First-principles data

crystal & symmetry & system & functional & result \\
\hline
c-BN & - & (1 1 0) face, terminated by BN over BN & DFT-r2SCAN & outer atoms move out from slab middle (B) -0.21 Å; outer atoms move out from slab middle (N) 0.00 Å \\
monoclinic barium tin oxide (BaSnO2) & P2_1/c & (1 0 0) face, terminated by Sn over O & DFT-r2SCAN & filled surface states above valence top 0.38 eV; empty surface states below conduction bottom 0.13 eV; tensile surface stress averaged over directions -1.4 N/m \\
monoclinic vanadium tungsten telluride (VWTe4) & Cm & - & r²SCAN+rVV10 & volume 25.0 Å³/atom \\
BaV2TeO8 & P21/c & F on O's site, site 4e at 0.37 0.54 0.95, in the growth that favours it most & r²SCAN with HSE06 band edges & formation energy with Fermi level in mid gap 0.60 eV \\
monoclinic cobalt manganese telluride (Co2MnTe3) & P2_1/m & - & r²SCAN+rVV10 & layer thickness between outermost nuclei 3.75 Å; layer spacing in the crystal 6.66 Å; shortest contact between layers 3.78 Å \\
monoclinic C12H8CoN2O6 & C2/c & (0 0 1) face, terminated by 3 O over C, from the bulk band edges & DFT-HSE06 & electron affinity 5.31 eV \\
Ag2In2SeS3 & C2 & (110) surface, ending in Ag over S and Ag, from the bulk band edges & r²SCAN+rVV10 & electron affinity 5.18 eV \\
orthorhombic Tl3PS4 & Pnma & (0 1 0) face, terminated by Tl over S, from the bulk band edges & r²SCAN+rVV10 & ionization energy 5.09 eV \\